Simulation summary

According to HSE06 on r2SCAN geometries, an O atom (bonded to 2 In, 1 Ga and 1 Zn; 3.80 Å from the defect) at interstitial H (charge +1; as a hydroxyl; nearest metals Zn at 2.5 Å, In at 2.6 Å, Ga at 2.6 Å, Zn at 2.6 Å and Zn at 2.8 Å) in amorphous InGaZnO4 of low density (4.75 g/cm³) (remark: such values missed their lab check; a learned potential made the glass; includes a lasting rearrangement of the glass) has a ¹⁷O C_Q of 1.54 MHz.